Calculated properties

1. a-HfSiO4, reaction Si-O + CH3OH → Si-OCH3 + H-O of one molecule with one Si-O bond, attack at the Si of one SiO4 unit, 1.62 Å bond taken as typical, leaving O shared by 2 Si with a bridging angle of 133°: r2SCAN+rVV10 (remark: this method missed its lab check on reaction energies; a learned potential made the glass; other bonds change too; the search is unsure in glasses with a metal) Δ_rE relative to the infinitely separated molecule and glass, negative if exoergic 0.68 eV
2. Al2O3(0001) (α phase, clean surface), ordered monolayer of the thiol C12H23F3S (R-SH → RS* + H*, R = 12,12,12-trifluorododecyl, H* on a surface anion), coverage 3.83 molecules nm⁻², 3 per surface cell: BEEF-vdW on rev-vdW-DF2 geometries (remark: this kind of calculation missed its lab check; such changes were mostly too negative; protons moved, so the layer isn't quite the equation's product; includes a rearrangement of the surface; a surface atom has sunk, which raises the work function, and another form may be as low) ΔΦ (vacuum level shift, no band bending) 1.99 eV
3. gas-phase DI process e⁻ + Mn(NH2)(CO)3 → 2e⁻ + Mn(CO)3⁺ + NH2: CCSD(T)//ωB97X-D3(BJ) (remark: not checked against measurements; some of this molecule's thresholds have a large triples correction) reaction threshold energy from thermochemistry at 0 K 10.38 eV
4. clean (10-10) surface of GaN, F atom (bonded to W; F-W 1.84 Å; one of 2 alike) of intact adsorbed WF6, coverage 1.01 × 10¹⁴ cm⁻²: PBEsol ΔSCF on r2SCAN+rVV10 geometries (remark: its lab check passed, but had no case like this; partly dissociated, with a bond stretched by over 18%; less sure, as electrons probably drifted into a level that the hole pulls down) F 1s binding energy (referenced to the vacuum level of the adsorbate-free surface, calibrated to one measured line) 690.25 eV
5. the aqueous equilibrium [Ti(C3H3O4)2(OH)2(H2O)] ⇌ [Ti(C3H2O4)2(OH)(H2O)]⁻ + H2O + H⁺, ligand, in any protonation state: malonate: ωB97M-V/SMD//B3LYP-D4 with 12 explicit outer waters (remark: this method missed its lab check; the method's mean absolute error on like measurements is 1.6 log units) −log K_a at 25 °C -0.7, ΔG° of reaction at 25 °C -4.0 kJ/mol
6. V_O near the m-ZrO2(001)/a-SiO2 interface, 1.9 Å into the amorphous SiO2 from interface 2, at a site bonded to 2 Si, Fermi level at the VBM of monoclinic ZrO2, against O2 molecules: HISS (remark: one site in one model; not checked against measurements) ΔE_f, charge state +1 3.95 eV, ΔE_f, charge state 0 5.64 eV
7. non-crystalline In–Ga–Zn oxide with [In]:[Ga]:[Zn] = 1:2:1, O atom (bonded to 3 In and 1 Ga; 2.67 Å from the defect) at interstitial H (charge -1; as H on metal; nearest metals Ga at 1.6 Å, Ga at 2.7 Å, Zn at 2.7 Å, Zn at 3.0 Å and Zn at 3.3 Å): r²SCAN (remark: not checked against measurements; a learned potential made the glass; usually not the lowest form at this charge; without the cell's charged background, about 0.2 eV higher per unit of positive charge; with the core hole its sign may differ) initial-state oxygen 1s core-electron binding energy minus its mean value in the film without defects -0.47 eV, initial-state O 1s core-level binding energy shift relative to the same atom in the defect-free structure -0.47 eV
8. 4H-carborundum, iron substituting for carbon (FeC), 4H, C(k) site, q = +1, 1 unpaired electron, off-site Fe resembling an interstitial next to a vacancy, phonon scattering by free carriers neglected, orientationally averaged: PBEsol (partly with r2SCAN force constants) + T-matrix and Boltzmann transport (remark: the same calculation in r2SCAN missed its lab check on dopants that give free carriers; the defect's scattering is probably a little low; leaves out scattering by the defect's spin or reorientation; may not be converged in the phonon mesh; from a small supercell, whose images affect the defect strongly) lattice thermal conductivity at 300 K for a defect concentration of 1 × 10¹⁷ cm⁻³ 420 W m⁻¹ K⁻¹, lattice thermal conductivity at 300 K for a defect concentration of 1 × 10¹⁸ cm⁻³ 386 W m⁻¹ K⁻¹, κ_ph (T = 300 K, n_def = 1 × 10¹⁹ cm⁻³) 268 W m⁻¹ K⁻¹, phonon thermal conductivity at 300 K and a defect density of 1 × 10²⁰ cm⁻³ 120 W m⁻¹ K⁻¹
9. TiAl3 (I4/mmm), Ru migration by the vacancy mechanism, starting from Ru on Al's site and a vacancy of Al, whose lowest pair has Ru moved to Ti's site, rich limits set by the pure elements or spontaneous vacancies, ignoring other compounds: RPBE on r2SCAN geometries (remark: the same calculation in r2SCAN missed its lab check; an upper bound; diffusion in real samples may be far faster) Ti-rich activation energy for diffusion via equilibrium vacancies 2.50 eV, Al-rich activation energy for diffusion via equilibrium vacancies 3.02 eV
10. wurtzite zinc(II) oxide, pair made of magnesium substituting for zinc and tin substituting for zinc (MgZn–SnZn), charge +1, spin 1/2, about Cs symmetry, nucleus: O with 1 Sn at 2.03 Å and 3 Zn at 2.04 Å, 2.03 Å from the atom with the most spin: r2SCAN on HSE06 geometries (remark: probably depends on the cell's size; in a test radical the isotropic part was over 25% off the all-electron value) a_iso(¹⁷O) -117 MHz, ¹⁷O dipolar hyperfine coupling T (A∥ = a_iso + 2T) -7.95 MHz
11. clean (100) surface of TiN, Co atom (in C11H10Co2O5; bonded to 5 C and Co) of the adsorbed product of the step CCTBA → CO* + C11H10Co2O5* (CCTBA dissociates at its Co-C bond), coverage 0.86 × 10¹⁴ cm⁻²: r2SCAN on r2SCAN+rVV10 geometries (remark: the product may have lower forms) Co Bader charge (ground state) 0.54 e
12. hydroxylated m-HfO2(-111) with terminal and bridging OH coverages of 2.3 and 2.3 nm⁻², C atom (bonded to 3 H and Si; C-Si 1.85 Å) of intact adsorbed SiMe2Cl2, coverage 0.76 × 10¹⁴ cm⁻²: PBEsol ΔSCF on r2SCAN+rVV10 geometries (remark: not checked against measurements; partly dissociated, with a bond stretched by over 18%; at best metastable, as a reacted form is lower) core-level C 1s binding-energy shift (relative to C bonded to 3 H and Si in gaseous SiMe2Cl2) -1.25 eV
13. single Cl-for-O substitution in a low-density model of amorphous InGaZnO4 at 4.75 g/cm³, O site originally coordinated by Ga (1.80 Å) and two Zn (1.91 and 2.10 Å): DD-PBE0 (remark: a learned potential made the glass; not checked against measurements; one site in one model) Fermi level, counted upwards from the conduction band minimum, at which the ion takes two electrons and parts into a neutral O vacancy and a distant ion (charge +1) -0.41 eV
14. the aqueous cleavage of the Zr-N bond of ZrF3-NH2 (a cluster model of the oxidised surface of a nitride of Zr) by HF, 3 further explicit waters, etchant at 1 mol/L, a path on which the metal first binds the new group: ωB97M-V/SMD//B3LYP-D4 (remark: this method missed its lab check; includes the metal's uptake of water; the metal may hold too few waters) complexation free energy at 25 °C (reactant complex minus separated reactants) -143.0 kJ/mol, first transition-state free energy with respect to infinitely separated reactants (zirconium–fluorine bond formation and hydrogen transfer, 25 °C) -102.3 kJ/mol, Gibbs free energy of the intermediate (bond intact, new non-water ligand on the metal) relative to the separated reactants at 25 °C -180.4 kJ/mol, free energy of the second transition state (Zr–N bond breaking) relative to the isolated reactants at 25 °C -140.9 kJ/mol, Gibbs free energy change from the separated reactants to the product complex at 25 °C -188.6 kJ/mol
15. wurtzite aluminium nitride (P6_3mc, #186), pair made of titanium substituting for aluminum and a hydrogen interstitial defect (Ti_{Al}–H_{i}), charge -1, spin 1/2, about Cs symmetry, nucleus: H with 1 Ti at 1.73 Å and 2 Al at 1.79 Å, part of the defect, 1.73 Å from the atom with the most spin: PBEsol on HSE06 geometries ¹H isotropic hyperfine coupling constant -19.7 MHz, ¹H dipolar hyperfine coupling T (A∥ = a_iso + 2T) 10.9 MHz, net unpaired spin inside the atomic Voronoi polyhedron 0.046 electrons
16. non-crystalline In-Zn oxide of metal composition In:Zn = 1:3, Zn atom (with a share of the trapped electrons; neighbours O at 1.98, 2.03 and 2.08 Å; nearest metal Zn at 2.86 Å; 4.31 Å from the defect) at interstitial H (charge -1; as a hydroxyl; nearest metals In at 2.4 Å, In at 2.5 Å, Zn at 2.6 Å, Zn at 2.8 Å and In at 3.0 Å): LAK on r2SCAN geometries (remark: such values missed their lab check; a learned potential made the glass; it may ionize in a larger cell; metals trap two of the electrons, and in HSE06 such forms are almost never as stable as charge +1) electric quadrupole interaction constant C_Q(⁶⁷Zn) 11.0 MHz, EFG asymmetry parameter η 0.48
17. divanadium nitride (P-31m, #162), one C atom captured by the V monovacancy, 6-fold V-coordinated C, matrix N moved away from the lattice positions: r2SCAN+rVV10 on rescaled r2SCAN geometries (remark: not checked against measurements; the lowest interstitial has a host atom off its site, which may take a high barrier to reach; in the undisturbed crystal it would dissolve less, bind to vacancies more strongly and perhaps move faster; a site further from the vacancy may bind it more) interstitial C–vacancy binding energy without zero-point correction (positive = attractive) -0.02 eV, E_b(C–vacancy) for interstitial C (positive = bound, incl. r²SCAN ZPE) -0.02 eV
18. hydroxylated bixbyite Y2O3(111), with 3.1 bridging OH per nm², band of the umbrella of CH3 bonded to Si (3 modes per cell) at the reacting site after the step O-H* + SiMe3(NMe2) → O-SiMe3* + HNMe2, 1.9 nm² cell: r2SCAN+rVV10 (remark: not checked against measurements; the product may have lower forms) per-cell infrared absorption intensity for light polarized normal to the surface 22 km/mol
19. gaseous Se(NMe2)2, name: bis(dimethylamido)selenium: binary-encounter-Bethe (BEB) theory on G0W0 levels//ωB97X-D3(BJ) (remark: not checked against measurements) 10 eV total electron ionisation (EI) cross-section 0.736 Å², 12 eV total electron ionisation (EI) cross-section 1.85 Å², 15 eV total electron ionisation (EI) cross-section 3.99 Å², 20 eV total electron ionisation (EI) cross-section 8.75 Å², 30 eV total electron ionisation (EI) cross-section 15.5 Å², 50 eV total electron ionisation (EI) cross-section 20.8 Å²
20. activated complex of the insertion SiH(CH3)3(g) + SiCl2(g) → CH3Si(CH3)2SiHCl2(g), on the singlet surface: ωB97X-D3(BJ) magnitude of ν_imag 353 cm-1, sum of Hirshfeld charges on the atoms of the first reactant 0.16 e
21. Y,P-codoped polar orthorhombic HfO2 (Pca2₁) with 6.25% Y and 6.25% P on the cation sites, fully relaxed, single Hf28Y2P2O64 SQS: r2SCAN+rVV10 average Z*_Born(Y) 4.02 e, average Z*_Born(Hf) 5.16 e, average Z*_Born(P) 3.98 e, average Z*_Born(O) -2.51 e
22. Ag on the Si site at the (011) twin boundary in MnP-type NiSi, 3.01 at/nm² of solute: LAK + Landauer transport (remark: the same calculation in r2SCAN missed its lab check on pure metals' clean boundaries; the solute hardly binds there; the solute's site lies off the boundary plane; may not be converged) added area-specific resistance vs. the undoped boundary 0.77 fΩ m², specific resistance 2.66 fΩ m², electron reflection coefficient R (mean) 59.8 %, conductance per area from the Landauer formula 0.2250 ×10¹⁵ S/m²
23. gaseous P(NHMe)3, name: tris(methylamino)phosphine: ωB97X-D3(BJ) P partial atomic charge (Hirshfeld) 0.19 e, least positive Hirshfeld charge on one methylamido ligand -0.07 e, most positive Hirshfeld charge on one methylamido ligand -0.05 e
24. non-crystalline In-Zn oxide of metal composition In:Zn = 1:1, O atom (bonded to 1 In and 3 Zn at 1.90 to 2.14 Å), defect-free quenched configuration #6: r²SCAN (remark: such values missed their lab check; a learned potential made the glass) NQCC C_Q for ¹⁷O -1.68 MHz, EFG asymmetry parameter η 0.41
25. a-WO3, one He atom, lowest-energy interstitial site of one cell, centre 3.01 Å from the nearest pristine host atom, shortest contact with the host He···O 3.02 Å: r2SCAN+rVV10 (remark: not checked against measurements; a learned potential made the glass; its cells are open ones, with large voids) ΔE_sol (free gas → dissolved state, negative if exothermic) -0.03 eV, zero-point energy (ZPE) contribution to the energy of solution 0.01 eV
26. C (Fd-3m), B on C's site next to interstitial C, charge 0, spin 1/2, about Cs symmetry, nucleus: C with 4 C at 1.49 to 1.55 Å, 3.41 Å from the atom with the most spin, mean of 2 alike: r2SCAN on HSE06 geometries (remark: in a test radical the isotropic part was over 25% off the all-electron value) isotropic HFCC for ¹³C 15.3 MHz, anisotropic ¹³C HFC A_aniso (A∥ = A_iso + 2A_aniso) 1.69 MHz
27. non-crystalline In-Zn oxide of metal composition In:Zn = 1:5, O atom (bonded to 1 In and 2 Zn at 1.91 to 2.02 Å), defect-free quenched configuration #6: HSE06 on r2SCAN geometries (remark: such values missed their lab check; a learned potential made the glass) NQCC C_Q for ¹⁷O 4.80 MHz
28. gas-phase reaction Cu(C5H7O2)2 + Cl → Cu(CH3C(O)CHC(CH2)O)(C5H7O2) + HCl, acac: acetylacetonate: ωB97X-D3(BJ) entropy change from separated reactants to the triplet-path TS at 298 K and 1 bar -107.6 J/(mol K), ZPE term in the triplet-channel enthalpy barrier referenced to infinitely separated reactants -18.1 kJ/mol
29. (100) LiF, ligand transfer F* + Al(C2H5)3 → C2H5* + AlF(C2H5)2, which hands C2H5 to a top Li atom (originally bonded to 5 F), periodic surface cell, 1.18 nm² in area: r2SCAN+rVV10 (remark: this method missed its lab check on barriers; a higher saddle may lie on the way; a lower path may exist; the saddle covers only part of the step) energy barrier from the adsorbed state 2.33 eV, transition-state energy vs. reactants at infinite separation 1.09 eV, activation energy of the reverse reaction, measured from an intermediate 1.40 eV, overall energy barrier, desorption included (largest energy rise from any state to any later state) 2.83 eV
30. amorphous In-Zn oxide (In:Zn = 1:2), O atom (bonded to 3 In and 1 Zn at 2.05 to 2.28 Å), defect-free, quenched sample 6: r²SCAN (remark: such values missed their lab check; a learned potential made the glass) NQCC C_Q for ¹⁷O -2.77 MHz, EFG asymmetry parameter η 0.82
31. α-quartz SiO2(10-10) with 7.6 vicinal silanols per nm², etch step (*O)2SiF2 + HF(g) → (*O)SiF3 + *OH (HF breaking the Si-O back bond; once the site has reacted with 1 HF), simulation box with 1.31 nm² in-plane area: RPBE//r2SCAN+rVV10 (remark: not checked against measurements) energy of adsorption before reaction (negative = favourable) -0.46 eV, product energy minus the sum of the isolated reactant energies -0.10 eV, product energy relative to the separated reactants at the best site found -0.35 eV
32. clean (11-20)-oriented AlN surface, neutral Zn atom on Al's site, simulation box cross-sectional area: 1.07 nm2: RPBE//r2SCAN+rVV10 (remark: r2SCAN+rVV10 missed its lab check) energy change on moving the atom from the fifth atomic layer to the outermost layer, negative if favourable -1.02 eV, segregation energy from the fifth atomic layer to the second atomic layer (negative if favourable) -0.09 eV, third-layer segregation energy relative to the fifth layer, negative if favourable -0.11 eV, segregation energy from the fifth atomic layer to the fourth atomic layer (negative if favourable) 0.08 eV